a Ga vacancy near the interface of Al2O3 on GaN(0001) (interface 1: Ga-polar GaN(0001) against Al₂O₃, site 3.4 Å into GaN with 4 N neighbours) was studied in r2SCAN (remark: one site in one model; the defect moves or rebonds away from this site; includes a wider rearrangement of the stack; not converged with the cell's size; the same calculation in HSE06 missed its lab check), where its thermodynamic charge transition level ε(+3/+2) referenced to the GaN valence band maximum equals 0.88 eV and its thermodynamic charge transition level ε(+2/-3) referenced to the GaN valence band maximum equals 1.28 eV.

Within r2SCAN, V_N near the interfaces of Si₃N₄ on polar-terminated GaN (interface 2: N-polar GaN(0001̄) against Si₃N₄, site 3.3 Å into GaN with 4 Ga neighbours) (remark: one site in one model; a metastable level in HSE06; the same calculation in HSE06 missed its lab check) is found to have a thermodynamic charge transition level ε(+3/+2) referenced to the GaN valence band maximum of 0.09 eV and a thermodynamic charge transition level ε(+2/+1) referenced to the GaN valence band maximum of 0.10 eV.

H_i near the SiO₂/GaN(11̄00) interface (5.7 Å into the GaN from interface 1, bonded to 1 Ga + 1 N at charge +1, bonded to 3 Ga at charge -1) was studied in r2SCAN (remark: one site in one model; a metastable level in HSE06; the H stays a proton, with its electrons on the stack's own atoms; the same calculation in HSE06 missed its lab check), where its thermodynamic charge transition level ε(0/-1) referenced to the GaN valence band maximum equals 1.65 eV.